Computed values

Task: estimate the r²SCAN+SOC result for Al4P2AsSb (R3m, no. 160).
Answer: C33 154.4 GPa, C44 38.08 GPa, Poisson's ratio (Voigt–Reuss–Hill average) 0.256, empirical Vickers hardness estimate 6.611 GPa, aggregate compressional wave velocity V_P 6.373 km/s and transverse elastic wave velocity in the polycrystal 3.651 km/s

Q: What does PBEsol give for TiNbCo4 (Pmma, no. 51)?
A: The heat of formation is -0.24 eV/atom.

Q: What does PET-MAD-S 1.6 (machine-learned potential) give for SnGe (P63mc)?
A: The VRH shear modulus G is 27.46 GPa, the Hill-averaged Young's modulus is 69.87 GPa, the total energy with respect to the P-3m1 structure is -99.57 meV/atom, the Poisson's ratio (Voigt–Reuss–Hill average) is 0.272, the empirical Vickers hardness estimate is 4.147 GPa and the aggregate compressional wave velocity V_P is 4.006 km/s.

Task: estimate the r2SCAN result for La2LuAlO6 (P-6m2, no. 187).
Answer: density 6.420 g/cc, average nearest-neighbor distance 2.095 Å, cell parameter a 3.782 Å, c-axis length 12.02 Å and mean Lu-site bond distance (CN = 5) 2.179 Å

Q: What does PBEsol give for hexagonal tungstia (P6/mmm, no. 191) (uniaxial strain ε = +1% along [1-100])?
A: The electron effective mass m* is 0.25 m₀.
In experiments on unstrained WO3 (P21/c), the electron mass is 0.9 m_e (298 K, approximate value).

Q: What does PBEsol give for zirconium disulphide (I-42d, no. 122)?
A: The electron effective mass m* is 0.94 m₀.

Task: estimate the PET-OMat-S (machine-learned potential) result for InGa2P3 (I-4m2, no. 119) (fixed InGa2As3 cell).
Answer: bulk elastic modulus 35 GPa

Q: What does PW91 give for cubic lanthanum aluminium oxide (Pm-3m, no. 221) (biaxially strained by -2% in the (111) plane)?
A: The calculated lowest direct band-gap energy E_dir is 3.586 eV.
Experimentally, unstrained LaAlO3 (perovskite, R-3c) has a band gap of 5.6 eV.

Q: What does LDA give for Sc2S2Se (I-4m2, no. 119) (pressure: 6 GPa)?
A: The volume is 21.2 Å³/atom.

Q: What does PBEsol give for CdMgTe2 (P3m1, no. 156)?
A: The heat of formation is -0.59 eV/atom.

Q: What does r2SCAN give for CaLaNi2O5 (P4/mmm, no. 123)?
A: The total magnetic moment per atom is 0.00 μB per atom.

Q: What does r2SCAN give for Ti2MoPtSi4 (Pm) (at 16 GPa)?
A: The electronic density of states near the Fermi level (within about 0.2 eV) is 0.534 states/eV per atom.